Computed values

r2SCAN meta-GGA run on NaBaBr3 in #62 finished: enthalpy of formation = -2.22 eV per atom
r2SCAN+D4 run on CuNbBr3Cl3 in R3 finished: enthalpy of formation = -1.08 eV per atom
r2SCAN meta-GGA run on Sr2UN3Cl in #187 finished: enthalpy of formation = -1.75 eV per atom
r2SCAN+D4 run on AgGe2As3 in #36 finished: enthalpy of formation = 0.03 eV per atom
r2SCAN meta-GGA run on LiMoBeB2 in #119 finished: enthalpy of formation = -0.12 eV per atom
r2SCAN+rVV10 run on DySb in Fm-3m finished: enthalpy of formation = -1.39 eV per atom
r2SCAN+D4 run on LiCuTeBr6 in R3 finished: enthalpy of formation = -0.68 eV per atom
r2SCAN meta-GGA run on SrNi2Ge in #194 finished: enthalpy of formation = -0.41 eV per atom